First-principles data

formula & symmetry & case & functional & solution energy of Cr on the Pd site [eV] & ΔH$_{sol}$(Cr on Pd site) at saturation [eV] & relaxation volume of Cr on the Pd site [Å³] & E$_b$(Cr_Pd–vacancy) [eV] \\
\hline
MnP-type PdSi & Pnma & isolated Cr impurity & LDA & -0.37 & 0.79 & -3.9 & 0.09 \\